DFT results

one Hf adatom on free-standing monolayer 1H-MoS<sub>2</sub> with one Mo replaced by Re was studied in RPBE on r²SCAN+rVV10 geometries (remark: the same calculation in r2SCAN+rVV10 missed its lab check), where its penetration transition-state energy vs. free atom equals -1.08 eV and its energy of the penetration transition state referenced to the adatom on the pristine sheet equals 0.86 eV.